DFT results

Task: estimate the DD-RSH-CAM with spin-orbit coupling result for NaCuAl₂Te₄ (space group C2/m, No. 12).
Answer: theoretical band gap 2.16 eV

Task: estimate the HSE06 result for CsGa₅Sb₆ (space group Pnn2, No. 34).
Answer: theoretical band gap 1.16 eV